Computed values

Q: What does PBE0-D3(BJ) give for the gas-phase reaction V(OMe)4 → VH(OMe)3 + HCHO (remark: not checked against measurements; the saddle lies below the separated products)?
A: The activation enthalpy at 298 K (one step) is 226.0 kJ/mol and the activation entropy at 298 K and 1 bar (one step) is -3 J/(mol K).

Q: What does r2SCAN+rVV10 give for Al_2/CH₃–Si(111) (one CH₃ on each top-layer Si atom) (lowest form found, unreacted with the surface) (remark: this method missed its lab check)?
A: The binding energy per atom against isolated adatoms (positive if bound) is 0.79 eV, the energy to detach one atom as an isolated adatom is 1.58 eV, the energy per atom relative to the bulk metal is 2.72 eV and the binding energy per atom against free atoms (positive if bound) is 1.02 eV.

Task: estimate the harmonic transition-state theory on RPBE//rev-vdW-DF2 result for the surface reaction MoO₂Br_ads → MoO₂_ads + Br_ads on single-crystal Mo(111).
Answer: log10 of the forward rate constant in s⁻¹ (200 °C) 10.9, log10 of the forward rate constant in s⁻¹ (300 °C) 11.2, log10 of the forward rate constant in s⁻¹ (400 °C) 11.4 and log10 of the backward rate constant in s⁻¹ (300 °C, per site at unit coverages) 9.3

Q: What does r²SCAN give for Ir(111)/Ru(0001) (coherent interface, interfacial solute: N) (one solute atom per 0.77 nm², matched at 1:1 surface cells, rotated by 0°, Ru strained by 0.5% and 0.5%) (remark: not checked against measurements; an idealized interface, with no sites tried inside the Ru; the conductor would break within itself first)?
A: The free-surface segregation energy from an interstitial site in bulk Ir (negative if bound) (solute on the Ir fracture surface) is -3.06 eV.

Task: estimate the PBE0-D3(BJ)/SMD//B3LYP-D4 with no outer waters result for the exchange reaction H₂O₂ + [TeO(OH)₅]⁻ ⇌ H₂O + [TeO(HO₂)(OH)₄]⁻ in aq. solution (ligand, in any protonation state: peroxide) (remark: not checked against measurements, and ωB97M-V/SMD's mean absolute error on binding constants is 8.1 log units).
Answer: log10 of the equilibrium constant at 25 °C 0.0

Task: estimate the r²SCAN result for Mo diffusing interstitially in AlTiN₂ in I4₁/amd (an ordered alloy).
Answer: Bader charge of Mo (at the transition state) -0.30 e, magnetic moment of Mo (at the transition state) 0.0 μB, relaxation volume (at the transition state) 29.6 Å³, shortest Mo-N distance (at the transition state) 1.96 Å, shortest Mo-Al distance (at the transition state) 2.25 Å and shortest Mo-Ti distance (at the transition state) 2.35 Å

Task: estimate the PBEsol ΔSCF on HSE06 geometries result for an O atom (bonded to 1 Zn at 1.94 Å and 2 Hf at 2.03 to 2.15 Å; 0.1 Å into the amorphous HfO2 from the interface) in a stack of non-crystalline HfO₂ layer over a non-crystalline In₃GaZn₂O₈ underlayer (remark: atoms' shifts narrowly missed their lab check; one small model of the interface; includes this model's interface dipole).
Answer: core-level O 1s binding-energy shift (relative to the mean line inside the amorphous In3GaZn2O8) -0.15 eV, initial-state part of the O 1s shift (relative to the mean line inside the amorphous In3GaZn2O8) -0.24 eV and final-state (screening) part of the O 1s shift (relative to the mean line inside the amorphous In3GaZn2O8) 0.09 eV

Task: estimate the rev-vdW-DF2//r2SCAN+rVV10 result for the reaction O-H* + Mo(NMe2)4 → O-Mo(NMe2)3* + HNMe2 (Mo(NMe2)4 = tetrakis(dimethylamido)molybdenum) on hydroxylated monoclinic ZrO₂(1̄11) facet bearing 4.5 bridging OH groups per square nanometer (1.33 nm² cell) (remark: not checked against measurements).
Answer: reaction energy (from the separated reactants to the separated products) -1.19 eV and reaction energy (from the separated reactants to the separated products, with the surface annealed) -1.41 eV

Task: estimate the r2SCAN with semicore states result for an O atom (bonded to 2 In, 1 Ga and 1 Zn at 1.90 to 2.19 Å) in amorphous mixed oxide of indium, gallium and zinc in the atomic proportions 2:2:1 (defect-free, quenched sample 5) (remark: such values missed their lab check; a learned potential made the glass).
Answer: quadrupole coupling C_Q of ¹⁷O 1.78 MHz

Q: What does ωB97X-D3(BJ) give for the insertion channel of the gas-phase SiF₂ + MoOF₄ reaction leading to MoO(SiF₃)F₃?
A: The reaction entropy at 298 K and 1 bar is -153.2 J/(mol K) and the zero-point contribution to the reaction enthalpy is 7.4 kJ/mol.

Task: estimate the ωB97M-V/SMD//B3LYP-D4 result for the aqueous cleavage of the Si-O bond of Si(OH)2-O in the ring Si(OH)2O(SiH2O) (a cluster model of strained SiO2) by water (helped by H3PO4) (3 further explicit waters, etchant at 1 mol/L, associative path) (remark: this method missed its lab check).
Answer: electronic energy of the reactant complex relative to the separated reactants -44.0 kJ/mol, electronic energy of the first transition state relative to the separated reactants (Si-O forms) -38.1 kJ/mol, electronic energy of the intermediate relative to the separated reactants (adduct) -55.5 kJ/mol, electronic energy of the second transition state relative to the separated reactants (Si-O breaks and 3 H transfers) -32.3 kJ/mol and electronic energy of the product complex relative to the separated reactants -145.6 kJ/mol

Q: What does r2SCAN+rVV10 give for polar orthorhombic (Pca21) Hf0.5Zr0.5O2 with Ba on 6.25% of the cation sites and compensating vacancies on 3.12% of the O sites (stress-free, one quasi-random Hf15Zr15Ba2O62 cell, uniform polarization reversal with oxygen crossing the cation planes, through Pbcm) (remark: not checked against measurements)?
A: The switching barrier is 125.4 meV per formula unit, the energy of the reversed state relative to the start, with the dopants left in place is 0.0 meV per formula unit and the spontaneous polarization (half the charge switched along c) is 60.0 μC/cm².

Task: estimate the r²SCAN result for Mg-doped wurtzite BeO with Mg on 50% of cation sites (stress-free, one quasi-random Be24Mg24O48 cell) (remark: not checked against measurements).
Answer: static permittivity perpendicular to c (at fixed strain) 7.55, static permittivity along c (at fixed strain) 10.01, optical permittivity perpendicular to c 2.89 and optical permittivity along c 2.93

Task: estimate the HSE06 (relaxed in HSE06) result for O interstitial in amorphous In-Ga-Zn-O (In:Ga:Zn = 3:1:1) (at a site where it rests at charge 0 as a peroxide ion, with O bonded to Zn at 2.00 Å, In at 2.19 Å, In at 2.21 Å, and O bonded to In at 2.33 Å, In at 2.42 Å, Zn at 2.50 Å, In at 2.55 Å) (remark: a learned potential made the glass; not checked against measurements, and a related check on crystals missed; the RPA puts such levels lower in energy; one site in one model).
Answer: transition level below conduction band (0/-2) 0.75 eV

Task: estimate the PBEsol ΔSCF on r2SCAN+rVV10 geometries result for a surface Ti atom (bonded to 5 N, and to 2 N of the adsorbate; 0.2 Å above the adsorbate-free surface's top heavy atom) beside intact adsorbed N2O on pristine TiN(100) (coverage 0.86 per nm²) (remark: its lab check passed, but had no case like this; at best metastable, as a reacted form is lower).
Answer: core-level Ti 2p3/2 binding-energy shift (relative to the substrate's own line) 0.23 eV

Task: estimate the scalar-relativistic r2SCAN result for an isolated neutral Cd–Cd atom pair (lowest electronic state found, relative to the separate atoms) (remark: not checked against measurements).
Answer: interaction energy (0.35 Å apart) 8845.4 eV, interaction energy (0.4 Å apart) 6101.7 eV, interaction energy (0.45 Å apart) 4409.2 eV, interaction energy (0.5 Å apart) 3284.7 eV, interaction energy (0.6 Å apart) 1874.9 eV and interaction energy (0.7 Å apart) 1074.5 eV

Task: estimate the HSE06 on r2SCAN+rVV10 geometries result for polar orthorhombic HfO₂ (space group Pca2₁) (clamped to the polar phase's (011) plane at +1% biaxial strain, in its own lowest orientation) (remark: not checked against measurements).
Answer: highest filled level relative to the polar Pca21 film's (aligned at the anions) 0.00 eV and lowest empty level relative to the polar Pca21 film's (aligned at the anions) 0.00 eV

Q: What does LAK on r2SCAN geometries give for an O atom (bonded to 3 In; 3.70 Å from the defect) at interstitial H (charge -1; as H on metal; nearest metals Ga at 1.6 Å, In at 2.6 Å, Zn at 2.7 Å, In at 3.4 Å and Ga at 3.6 Å) in InGaZnO₄ in a low-density amorphous state at 4.75 g/cm³ (remark: such values missed their lab check; a learned potential made the glass; usually not the lowest form at this charge)?
A: The quadrupole coupling C_Q of ¹⁷O is 4.65 MHz.

Task: estimate the r²SCAN result for an O atom (bonded to 3 In and 1 Zn; 2.82 Å from the defect) at an O vacancy holding one H (charge +1; as H on metal; the missing O was bonded to 3 In and 1 Zn; nearest metals Zn at 1.9 Å, In at 2.2 Å, In at 2.6 Å, In at 2.7 Å and Zn at 2.7 Å) in amorphous In-Zn mixed oxide with a molar In-to-Zn ratio of 1:1 (remark: such values missed their lab check; a learned potential made the glass; the sign means little, as η is near 1).
Answer: quadrupole coupling C_Q of ¹⁷O -3.39 MHz and field-gradient asymmetry η 0.92

Task: estimate the r2SCAN+rVV10 result for Mg-doped monoclinic HfO₂ (P21/c) with Mg on 3.12% of cation sites and charge-compensating vacancies on 1.56% of O sites (clamped to the polar phase's (111) plane at +3% biaxial strain, in its own lowest orientation, one quasi-random Hf31MgO63 cell).
Answer: effective coordination number of Mg 5.8, mean bond length of Mg 2.123 Å, effective coordination number of Hf 6.6, mean bond length of Hf 2.126 Å, effective coordination number of O 3.4 and mean bond length of O 2.124 Å

Q: What does r2SCAN-D4//ωB97X-D3(BJ) give for the gas-phase dissociative ionization e⁻ + W(OH)2 → W(OH) + OH⁺ + 2 e⁻ (remark: not checked against measurements; a ground state's spin is unsure)?
A: The thermochemical threshold energy at 0 K is 18.31 eV.

Task: estimate the PBEsol result for the band of the Si-O stretch of OH bonded to Si (mixed with the bend of OH bonded to Si; motion of the slab's own bonds; the lower in wavenumber of 2 such; one mode per cell) at the reacting site after the step Hf-O-H* + ZrCl4 → Hf-O-ZrCl3* + HCl (earlier: HfCl4 binds at O-H and loses Cl as HCl, then H2O replaces the grafted group's Cl with OH, releasing HCl (three times)) on α-cristobalite SiO₂(101) slab bearing 4.9 single silanols (≡Si-OH) per square nanometer of surface (1.6 nm² cell) (remark: not checked against measurements; the product may have lower forms; rough, from few k-points).
Answer: infrared intensity (per cell, summed over both in-plane directions) 210 km/mol

Task: estimate the ωB97M-V//ωB97X-D3(BJ) result for the gas-phase dissociation In(allyl)Me → In(allyl) + CH3 (remark: not checked against measurements; a structure keeps a stray imaginary mode).
Answer: bond dissociation energy at 0 K 0.86 eV

Task: estimate the r2SCAN+rVV10 with HSE06 band edges result for Re on Ge's site in α-GeTe in R3m (in the growth that favours it most, with chemical potentials relative to the elements of -0.41 eV for Re and 0 eV for Ge) (remark: not checked against measurements).
Answer: formation energy with Fermi level at valence band top (charge +2) 2.48 eV, formation energy with Fermi level at valence band top (charge +1) 2.71 eV, formation energy with Fermi level at valence band top (charge 0) 3.03 eV, formation energy with Fermi level at valence band top (charge -1) 3.52 eV and formation energy with Fermi level in mid gap 3.03 eV